When CoCrTi2 (P4/mmm) is calculated with HSE06 (remark: doubtful: it includes the strain energy of another functional's geometry), the formation energy is 0.16 eV/atom.
When AuRhTa (I4mm) is calculated with RPA@r²SCAN, the formation energy is -0.35 eV/atom.